Calculated properties

the reaction CH3CH(CH3)OH* → CH3CH(CH2)OH* + H* on Mo(110) precovered with 1.7 C6H6 per nm² (1.75 nm² cell) was studied in r²SCAN+rVV10//rev-vdW-DF2 (remark: the same calculation in rev-vdW-DF2 missed its lab check on clean surfaces' barriers; the clean surface's cell may differ in width), where its change in apparent activation energy relative to the clean surface, both measured from the gas phase equals 0.54 eV.
the reaction Ru(cymene)(chd)* + O* → Ru(cyclo[C(CH(CH3)2)CHCHC(CH2)CHCH])(chd)* + OH* on Ru(0001) precovered with 7.5 O per nm² (1.59 nm² cell, chd: 1,3-cyclohexadiene, cymene: p-cymene) was studied in r²SCAN+rVV10//rev-vdW-DF2 (remark: the same calculation in rev-vdW-DF2 missed its lab check on clean surfaces' barriers; it binds differently on the clean surface; the clean surface's cell may differ in width), where its change in apparent activation energy relative to the clean surface, both measured from the gas phase equals 1.53 eV.
Within RPBE//rev-vdW-DF2, the reaction CoCp2* → Co(cyclo[CCHCHCHCH])(Cp)* + H* on Co/Si-terminated CoSi(100) precovered with 5.1 CH3 per nm² (1.56 nm² cell) is found to have a change in apparent activation energy relative to the clean surface, both measured from the gas phase of 0.89 eV.
Within r²SCAN+rVV10//rev-vdW-DF2, the reaction Rh(cod)(Cp)* → Rh(Cp)* + cod* on Rh(211) precovered with 7.9 O per nm² (1.78 nm² cell, cod: 1,5-cyclooctadiene) (remark: the same calculation in rev-vdW-DF2 missed its lab check on clean surfaces' barriers; DFT didn't follow the whole path; the slab's lower magnetic state isn't used; the clean surface's value is doubtful; it binds differently on the clean surface) is found to have a change in apparent activation energy relative to the clean surface, both measured from the gas phase of 3.02 eV.
the reaction Ru(chd)(CO)3* → Ru(chd)(CO)2* + CO* on Al-terminated RuAl(100) precovered with 1.2 chd per nm² (1.61 nm² cell, chd: 1,3-cyclohexadiene) was studied in RPBE//rev-vdW-DF2 (remark: the saddle has no imaginary mode on a rigid slab; DFT didn't follow the whole path; it binds differently on the clean surface), where its change in apparent activation energy relative to the clean surface, both measured from the gas phase equals 0.80 eV.
TaBr5(ads) → TaBr4(ads) + Br(ads) on Al3Ta(110) (Al termination, H precoverage 17.2 nm⁻²) (lateral cell area: 1.4 nm²) was studied in RPBE//rev-vdW-DF2 (remark: the saddle has no imaginary mode on a rigid slab; the surface itself rearranges; the layer rearranges into a higher form than its reference, and a lower one may exist; the search may have missed a lower arrangement of the layer; may include a further rebuilding of the surface; the saddle is mainly another motion than the bond's breaking; it binds differently on the clean surface), where its change in apparent activation energy relative to the clean surface, both measured from the gas phase equals 0.99 eV.
Within r²SCAN+rVV10//rev-vdW-DF2, the reaction AlI3* → AlI2* + I* on Al-terminated θ-CuAl2(001) precovered with 2.2 Me-amd per nm² (1.83 nm² cell, Me-amd: N,N'-dimethylacetamidinate) (remark: the same calculation in rev-vdW-DF2 missed its lab check on clean surfaces' barriers; the layer has a lower arrangement that the search missed; the layer rearranges into a higher form than its reference, and a lower one may exist; the clean surface's value is doubtful; the clean surface's cell may differ in width) is found to have a change in apparent activation energy relative to the clean surface, both measured from the gas phase of -0.26 eV.
Within RPBE//rev-vdW-DF2, CH3(ads) → CH2(ads) + H(ads) on Al3Ti(110) (Al termination, C precoverage 12.1 nm⁻²) (lateral cell area: 1.4 nm²) (remark: the layer has a lower arrangement that the search missed; the surface itself rearranges; counts from the reactant's rearranged layer; the search may have missed a lower arrangement of the layer; may include a further rebuilding of the surface) is found to have a change in apparent activation energy relative to the clean surface, both measured from the gas phase of -0.53 eV.